DFT results

GaN (gallium nitride) (P6̄m2) by PET-MAD-S 1.6 (machine-learned potential) → energy difference ΔE with respect to the wurtzite phase 954.5 meV/atom
AlN (aluminum nitride) (F4̄3m) by rSCAN → energy difference ΔE with respect to the wurtzite phase 24.29 meV/atom
rock-salt cadmium sulfide (Fm3̄m) by DFT-PBE (remark: doubtful: it includes the strain energy of another functional's geometry) → energy difference ΔE with respect to the wurtzite phase 132.1 meV/atom
B1 indium nitride by r²SCAN+rVV10 → energy difference ΔE with respect to the wurtzite phase 138.5 meV/atom